## bare ZrN(100), ordered monolayer of the thiol C12H26S (R-SH → RS* + ½ H2, R = dodecyl), 4.77 molecules per nm², 1 per cell
r2SCAN+rVV10 on rev-vdW-DF2 geometries results
remark: this kind of calculation missed its lab check; such changes were mostly too negative
overlayer-induced change in work function ΔW: 1.05 eV

## low-cristobalite SiO2(101) (single-silanol coverage: 4.9 nm⁻²), band of the antisymmetric deformation of CH3 bonded to Al (2 modes per cell) at the reacting site after the step O-SiMe3* + AlMe2(OiPr) → O-AlMe(OiPr)* + SiMe4 (earlier: SiMe3(NMe2) binds at O-H and loses NMe2 as HNMe2), lateral cell size 1.6 nm²
DFT-PBEsol results
remark: such values missed their lab check in r2SCAN+rVV10; the product may have lower forms
intensity-weighted band centre (harmonic): 1380 cm⁻¹

## the gas-phase dissociative ionization e⁻ + CoCp(py) → Co(py)⁺ + Cp + 2 e⁻, py: pyridine
r2SCAN-D4//ωB97X-D3(BJ) results
remark: not checked against measurements
thermochemical onset at 0 K: 9.50 eV

## Y2O3 in non-crystalline form, reaction Y-O + HBr → Y-Br + H-O of one molecule with one Y-O bond, for one 2.2 Å Y–O linkage taken as typical, its attacked Y having 6 bonds to O and its outgoing O bridging 4 Y at 104°, 106° and 134° to the linkage
r2SCAN+rVV10 results
remark: this method missed its lab check on reaction energies; a learned potential made the glass; other bonds change too; the search is unsure in glasses with a metal; the molecule falls apart with no barrier; the attacked bond doesn't fully break
reaction energy ΔE referenced to the isolated molecule and the bare glass, negative if favorable: 0.03 eV

## non-crystalline In-Ga oxide of metal composition In:Ga = 1:2, O atom (bonded to 2 In and 1 Ga; 3.37 Å from the defect) at interstitial H (charge -1; as a hydroxyl; nearest metals Ga at 2.3 Å, Ga at 2.5 Å, Ga at 2.5 Å, Ga at 2.6 Å and In at 3.0 Å)
DFT-r2SCAN results
remark: such values missed their lab check; a learned potential made the glass; metals trap two of the electrons, and in HSE06 such forms are almost never as stable as charge +1; includes a lasting rearrangement of the glass
C_Q(¹⁷O): -2.38 MHz
quadrupole asymmetry parameter η: 0.47

## the reaction SiBrCH3* → SiCH3* + Br* on Si/Ti-terminated C54-TiSi2(131) (axes a < b < c)
RPBE//rev-vdW-DF2 results
forward activation barrier from the adsorbed reactant: 0.05 eV

## clean Ti(0001), ordered monolayer of the phosphonic acid C4H11O3P (R-PO(OH)2 → RPO3H* + ½ H2, R = butyl), molecules packed at 3.37 per nm², 1 to a cell
r2SCAN+rVV10 on rev-vdW-DF2 geometries results
remark: not checked against measurements; r2SCAN+rVV10's magnetism here may be an artefact
work function of the bare surface: 4.63 eV

## Si, Sb-Si pair (Sb_Si–Si_i), net magnetization 0 μB (q = +1), 1 μB (q = 0), metastable geometry for q = +1
HISS results
remark: it has rearranged away from the named sites; this method missed its lab check
donor level (+/0) above Ev: 0.30 eV
donor level (+/0) below Ec: 1.12 eV

## pristine CoSi2(111) terminated by a complete Si–Co–Si triple layer, O atom (in Cl2MoO; bonded to Mo, and to Si and Co of the surface) of reacted MoOCl4 (split into Cl2MoO (on Co and Si), Cl (on Si) and Cl (on Co and Si)), θ = 0.91 nm⁻²
RPBE ΔSCF on r2SCAN+rVV10 geometries results
remark: not checked against measurements; other products may be lower
O 1s BE shift (after adding the work function of the surface without adsorbates, reference: O attached to Mo in MoOCl4 vapor): -3.33 eV

## AlInP2 [P-4m2], Mn at an interstitial site
r2SCAN with HSE06 band edges results
remark: a lower state may be missing; less sure for a partly filled d or f shell
double donor level (2+/+) above Ev: 1.43 eV
double donor level (2+/+) below Ec: 0.84 eV
donor level (+/0) above Ev: 1.96 eV
donor level (+/0) below Ec: 0.31 eV

## the reaction Rh(MeCp)(chd)* → Rh(cyclo[C(CH2)CHCHCHCH])(chd)* + H* on Rh(111) precovered with 7.6 O per nm², 1.57 nm² cell, chd: 1,3-cyclohexadiene
RPBE//rev-vdW-DF2 results
remark: includes a transfer of charge that depends on the cell, and is probably overstated; the layer has a lower arrangement that the search missed; the barrier may be too high, as the path starts above the reactants' lowest state; the layer rearranges into a higher form than its reference, and a lower one may exist; the search may have missed a lower arrangement of the layer
forward activation barrier from the adsorbed reactant: 1.97 eV

## AlN, substitutional Sr impurity at the Al site, net magnetization 3 μB (q = +2), 2 μB (q = +1), metastable geometry for q = +1
HISS + one-dimensional multiphonon theory with HSE06 coupling results
remark: the spin is unsure; such values missed their lab check badly, and real capture can be far faster
hole trapping cross-section at 300 K, direct multiphonon mechanism, trap charge +1 before capture: 9.8e-19 cm²

## PH3 adsorbate on Al/Cu-terminated η2-CuAl(001) slab (axes b < c < a)
r2SCAN+rVV10//rev-vdW-DF2 results
remark: the same calculation in rev-vdW-DF2 missed its lab check on binding energies
ΔG of adsorption at 200 °C and a pressure of 10 Pa, harmonic adsorbate model: 0.36 eV
ΔG of adsorption at 300 °C and a pressure of 10 Pa, harmonic adsorbate model: 0.57 eV
ΔG of adsorption at 400 °C and a pressure of 10 Pa, harmonic adsorbate model: 0.78 eV

## monoclinic ZrO2, N-Nb pair (N_O–Nb_Zr), lowest-energy structure taken separately for each charge
DD-r2SCAN results
remark: the supercell may bias an open shell's anisotropy; not checked against measurements
lowest principal value of the elastic dipole tensor for q = -1, EF = E_VBM (positive = expansive): -1.8 eV
second-largest principal value of the elastic dipole tensor Pij at q = -1 with the Fermi level at the valence band edge (positive sign for expansion): 0.1 eV
largest principal value of the elastic dipole tensor in charge state -1 with the Fermi level at the VBM (positive for lattice expansion): 3.7 eV

## non-crystalline In-Zn oxide of metal composition In:Zn = 1:2, O atom (bonded to 2 In and 2 Zn; 3.58 Å from the defect) at an O vacancy holding one H (charge +1; as H on metal; the missing O was bonded to 1 In and 3 Zn; nearest metals Zn at 1.9 Å, Zn at 2.0 Å, In at 2.3 Å, Zn at 2.6 Å and Zn at 3.4 Å)
DFT-r2SCAN results
remark: such values missed their lab check; a learned potential made the glass
C_Q(¹⁷O): -3.77 MHz
quadrupole asymmetry parameter η: 0.57

## zinc-blende SiGe [F-43m], Mn at an interstitial site, an ordered alloy, charge 0, spin 3/2, about C3v symmetry, nucleus: Mn with 4 Si at 2.43 to 2.53 Å and 6 Ge at 2.77 to 2.86 Å, part of the defect and with the most spin
DFT-HSE06 results
remark: transition-metal guests' couplings missed their lab check; the ground state is unsure; the orbital term is left out, and may be large
smallest-magnitude principal value of the ⁵⁵Mn hyperfine tensor: -125 MHz
intermediate-magnitude principal value of the ⁵⁵Mn hyperfine tensor: -154 MHz
strongest principal component of the manganese-55 hyperfine interaction: -154 MHz
⁵⁵Mn A_iso (core-polarisation contribution): -290 MHz

## amorphous InGaZnO_x (In/Ga/Zn molar ratio 10/1/1), O atom (bonded to 1 In and 2 Ga at 1.87 to 2.07 Å), defect-free quenched configuration #6
DFT-r2SCAN results
remark: such values missed their lab check; a learned potential made the glass
C_Q(¹⁷O): 5.85 MHz
quadrupole asymmetry parameter η: 0.29

## direct dissociation of CO* to adsorbed C and adsorbed O over Ir(100)
RPBE//rev-vdW-DF2 results
forward activation barrier from the adsorbed reactant: 2.48 eV
ETS − E(gas-phase reactant): 0.61 eV

## C diffusion along the Σ7 (321)[-111] symmetric tilt grain boundary in bcc Mo
RPBE results
remark: the same calculation in r2SCAN missed its lab check
Q along [-111] (formation + migration): 0.48 eV
Q along [1-45] (formation + migration): 2.50 eV
activation energy difference relative to bulk diffusion, along the easiest direction: -0.76 eV
ΔQ + E_seg for the direction of lowest activation energy, with ΔQ = Qgb − Q_bulk: -2.38 eV

## clean GaN(10-10), ordered monolayer of the phosphonic acid C18H39O3P (R-PO(OH)2 → RPO3H* + H*, R = octadecyl, H* on a surface anion)
r2SCAN+rVV10 on rev-vdW-DF2 geometries results
remark: this kind of calculation missed its lab check; at one density or more, protons moved, so the layer isn't quite the equation's product
most stable coverage by energy per molecule (among 2.43, 3.04 and 4.06): 3.04 molecules/nm²

## o-HfO2 [Pca21], Si-vacancy pair (Si_Hf–V_O), charge +1, spin 1/2, on the O site with 4 Hf at a mean 2.18 Å, about C1 symmetry, nucleus: Si with 5 O at 1.74 to 1.86 Å, part of the defect, 3.77 Å from the atom with the most spin
DFT-HSE06 results
remark: the electron may be partly the host's own
atomic spin population (Voronoi partitioning): 0.001 electrons
s-projected spin magnetization within the atom's PAW sphere: 0.001 electrons

## Ni2Si [Pnma], Mo diffusion via vacancies, Ni-substitutional, in a pair with V_Ni, axes chosen so that c > a > b
PBEsol on r2SCAN geometries results
remark: the same calculation in r2SCAN missed its lab check
diffusion activation energy at constant vacancy concentration: 1.66 eV

## amorphous In-Ga-Zn oxide (In:Ga:Zn = 1:3:6), Zn atom (bonded to 4 O at 1.96 to 2.02 Å), defect-free, quenched sample 8
DFT-r2SCAN results
remark: such values missed their lab check; a learned potential made the glass
C_Q(⁶⁷Zn): 33.3 MHz
quadrupole asymmetry parameter η: 0.31

## reaction N2O* → N2* + O* on Ru(0001) precovered with 1.3 COD per nm², 1.59 nm² cell, cod: 1,5-cyclooctadiene
optB88-vdW//rev-vdW-DF2 results
remark: the same calculation in rev-vdW-DF2 missed its lab check on clean surfaces' barriers
forward activation barrier from the adsorbed reactant: 0.09 eV
reverse barrier referenced to the products adsorbed separately: 2.90 eV
ETS − E(gas-phase reactant): -1.34 eV